DFT results

r2SCAN with HSE06 band edges run on Ga3AlP4 (space group P-43m, no. 215), W at an interstitial site (W_i), ordered phase of the alloy, optimal growth conditions for incorporation, W chemical potential 0 eV relative to its elemental reference (remark: a lower state may be missing; not checked against measurements) finished: formation energy (charge +2, Fermi level at VBM) = 3.07 eV, formation energy (charge +1, Fermi level at VBM) = 3.62 eV, formation energy (charge 0, Fermi level at VBM) = 4.72 eV, formation energy (charge -2, Fermi level at VBM) = 10.19 eV, formation energy ΔEf with the Fermi level at the center of the bandgap = 4.72 eV
RPBE//rev-vdW-DF2 run on CH2CH* → C2H2* + H* on the Al-terminated Ni2Al3(10-11) surface (remark: not checked against measurements) finished: ΔE of reaction with adsorbates at infinite separation = -0.31 eV